Calculated properties

r2SCAN meta-GGA gives Mn substituting for Co at the coincidence interface of Si-terminated CoSi2(111) with β-Si3N4(0001) (most stable site, one solute atom per 0.49 nm², matched at 4:1 surface cells, rotated by 0°, Si3N4 strained by -1.2% and -1.2%) (remark: an idealized interface, with no sites tried inside the Si3N4) a shortest Mn-Si distance from the solute of 2.39 Å, a Bader charge of the Mn solute of 0.18 e, a Hirshfeld magnetic moment of the Mn solute of 2.47 μB and a Voronoi volume of the Mn solute of 14.4 Å³.
r2SCAN meta-GGA predicts that substitutional Mn on Si sites at the (110) twin boundary of MnP-type NiSi (most stable site, one solute atom per 0.68 nm²) has a shortest Mn-Si distance from the solute of 2.45 Å, a shortest Mn-Ni distance from the solute of 2.46 Å, a Bader charge of the Mn solute of 0.73 e, a Hirshfeld magnetic moment of the Mn solute of 3.70 μB and a Voronoi volume of the Mn solute of 12.7 Å³.